Simulation summary

GGA-PBEsol run on rock-salt KBr [Fm-3m], +1.5% uniaxial strain along [111] finished: lowest optical phonon at the zone centre (negative if imaginary) = 110.6 cm⁻¹, mean electronic relative permittivity = 2.610, long-wavelength refractive index (mean over directions) = 1.615, birefringence (extraordinary less ordinary index) = 0.002 [expt.: unstrained KBr (Fm-3m): electronic permittivity = 2.43 (square of refractive index); unstrained KBr (cubic, Fm-3m): refractive index = 1.559 (at 589 nm, 298 K)]
EAM (force field) run on CoNi2Cu2 [P-3m1, No. 164] finished: lowest optical phonon at the zone centre (negative if imaginary) = 68.64 cm⁻¹
GGA-PBEsol run on Cr3Mo3Sn2 [R-3, No. 148] finished: lowest optical phonon at the zone centre (negative if imaginary) = 88.65 cm⁻¹
MACE-MPA-0 (machine-learned potential) run on K2CuCoH6 [P-3m1, No. 164] finished: lowest optical phonon at the zone centre (negative if imaginary) = 85.09 cm⁻¹
PET-OMat-S (machine-learned potential) run on WRu3CoSi5 [P4mm, No. 99] finished: lowest optical phonon at the zone centre (negative if imaginary) = 58.79 cm⁻¹
SevenNet-l3i5 (machine-learned potential) run on K2ZrTaO6 [Fm-3m, No. 225] finished: lowest optical phonon at the zone centre (negative if imaginary) = 118.7 cm⁻¹
GFN1-xTB (tight binding) run on B3AlNAs3 [P3m1, No. 156] finished: lowest optical phonon at the zone centre (negative if imaginary) = -330.4 cm⁻¹
MACE-MPA-0 (machine-learned potential) run on Cd4MgSe5 [I-4, No. 82] finished: lowest optical phonon at the zone centre (negative if imaginary) = 45.47 cm⁻¹
MACE-MPA-0 (machine-learned potential) run on Pt3Cu7 [Amm2, No. 38] finished: lowest optical phonon at the zone centre (negative if imaginary) = 72.00 cm⁻¹
MACE-MPA-0 (machine-learned potential) run on Co7CuNi2 [P3m1, No. 156] finished: lowest optical phonon at the zone centre (negative if imaginary) = 44.01 cm⁻¹
GGA-PBEsol run on HfNbN [P4/nmm, No. 129] finished: lowest optical phonon at the zone centre (negative if imaginary) = 121.3 cm⁻¹
PET-MAD-S 1.6+D3(BJ) (machine-learned potential) run on AgC2N3 [Cmcm, No. 63] finished: lowest optical phonon at the zone centre (negative if imaginary) = 21.72 cm⁻¹
PET-MAD-S 1.6 (machine-learned potential) run on Ga4GeSb2Se [I-42m, No. 121] finished: lowest optical phonon at the zone centre (negative if imaginary) = 61.68 cm⁻¹
PET-OMat-S (machine-learned potential) run on CoCu3Ni3 [Imm2] finished: lowest optical phonon at the zone centre (negative if imaginary) = 78.53 cm⁻¹
GGA-PBEsol run on InGaCdO4 [R3m] finished: lowest optical phonon at the zone centre (negative if imaginary) = 64.19 cm⁻¹
MACE-MPA-0 (machine-learned potential) run on Pd2PtCd2O8 [C2/m, No. 12] finished: lowest optical phonon at the zone centre (negative if imaginary) = 83.83 cm⁻¹
GFN1-xTB (tight binding) run on MgPt8 [I4/mmm, No. 139] finished: lowest optical phonon at the zone centre (negative if imaginary) = 67.62 cm⁻¹
GGA-PBEsol run on RbBe4As3 [P4/mmm, No. 123] finished: lowest optical phonon at the zone centre (negative if imaginary) = 62.16 cm⁻¹
MACE-MPA-0 (machine-learned potential) run on Mn2FePtCo2 [P4mm, No. 99] finished: lowest optical phonon at the zone centre (negative if imaginary) = 96.33 cm⁻¹
GGA-PBEsol run on Mn2NiZnC [P4/mmm, No. 123] finished: lowest optical phonon at the zone centre (negative if imaginary) = 143.3 cm⁻¹
PET-OMat-S (machine-learned potential) run on NbSi7C8 [P3m1] finished: lowest optical phonon at the zone centre (negative if imaginary) = 70.89 cm⁻¹
GGA-PBEsol run on Zr3AlSe [Cmcm, No. 63] finished: lowest optical phonon at the zone centre (negative if imaginary) = 69.05 cm⁻¹
r²SCAN run on Sc3Au2Ga [P4/mmm, No. 123] finished: lowest optical phonon at the zone centre (negative if imaginary) = 47.86 cm⁻¹
HSE06 run on Mn4CuC2As [P-6m2] (remark: doubtful) finished: lowest optical phonon at the zone centre (negative if imaginary) = 56.77 cm⁻¹